First-principles data

With r2SCAN-D4 geometry with van der Waals radii, we obtain for [Mg(pz)2(GeF₆)] (pz = pyrazine) a pore limiting diameter (PLD) of 3.53 Å.